Computed values

When V_O–N complex near the a-HfO2/a-InGaZn4O7 interface (1.0 Å into the amorphous HfO2 from interface 1) is calculated with r²SCAN (remark: one site in one model; the glass itself may hold the carrier; a nearby site is lower; a lower state of another sort isn't counted; includes a wider rearrangement of the stack; the same calculation in HSE06 missed its lab check), the Fermi level above the amorphous InGaZn4O7 VBM at which charge states +3 and +2 have equal formation energy is 0.46 eV.

We ran rev-vdW-DF2 on an ordered monolayer of the thiol C12H10S (R-SH → RS* + ½ H2, R = biphenyl-4-yl) on W(110) (clean surface) (4.72 molecules per nm², 2 per cell) and found that its ⟨N_bonds⟩ (molecule–surface) is 3 per molecule and its average S(molecule)–W(surface) bond distance is 2.45 angstrom.

When the reaction Mg-O + H2O → Mg-OH + H-O of one molecule with one Mg-O bond in CaMgSi2O6 in non-crystalline form (at one 2.01 Å bond picked as typical, with the attacked Mg bonded to 6 O, and the leaving O to 1 Si, 2 Mg and 1 Ca at angles of 100°, 110° and 126° to the bond) is calculated with r2SCAN+rVV10 (remark: this method missed its lab check on reaction energies; a learned potential made the glass; other bonds change too; the search is unsure in glasses with a metal; the attacked bond doesn't fully break), the reaction energy ΔE referenced to the isolated molecule and the bare glass, negative if favorable is 0.69 eV.

When a neutral Sn atom on Si's site in H/Si(001)-(2×1) with ε∥ = +3.0% (2.51 nm² cell) is calculated with r2SCAN+rVV10 (remark: this method missed its lab check), the ΔE(9→6), negative when favorable is -0.01 eV.

When an O atom (bonded to 2 In and 1 Ga; 2.89 Å from the defect) at interstitial H (charge +1; as a hydroxyl; nearest metals Zn at 2.3 Å, In at 2.5 Å, In at 2.6 Å, Ga at 2.8 Å and Zn at 3.0 Å) in am-InGaZnO4 is calculated with LAK on r2SCAN geometries (remark: such values missed their lab check; a learned potential made the glass), the ¹⁷O quadrupole coupling C_Q (eQV_zz/h) is 3.37 MHz.

We ran RPBE//rev-vdW-DF2 on CHOH(ads) on F-precovered Mo(110) with an F areal density of 10.7 × 10^14 cm⁻² (1.12 nm² cell) (remark: the same calculation in rev-vdW-DF2 missed its lab check on clean surfaces; the layer rearranges into a higher form than its reference, and a lower one may exist; the layer has a lower arrangement that the search missed) and found that its formation energy relative to CH4(g), H2O(g) and H2(g) is 1.89 eV.

We ran r2SCAN on HSE06 geometries on the V_Si defect in hafnon (HfSiO4) (charge -1, spin 1/2, about C1 symmetry, nucleus: O with 1 Si at 1.63 Å and 2 Hf at 2.14 to 2.22 Å, 2.65 Å from the atom with the most spin) and found that its Voronoi spin population of the atom is 0.020 electrons.

We ran LAK on r2SCAN geometries on an O atom (bonded to 2 In and 2 Zn; 3.24 Å from the defect) at an O vacancy holding one H (charge -1; as H on metal; the missing O was bonded to 4 Zn; nearest metals Zn at 1.9 Å, Zn at 2.1 Å, Zn at 2.1 Å, Zn at 2.8 Å and Zn at 3.0 Å) in amorphous phase of In-Ga-Zn-O with 1:1:4 cation stoichiometry (remark: such values missed their lab check; a learned potential made the glass; it may ionize in a larger cell; metals trap two of the electrons, and in HSE06 such forms are almost never as stable as charge +1) and found that its ¹⁷O quadrupole coupling C_Q (eQV_zz/h) is -2.72 MHz.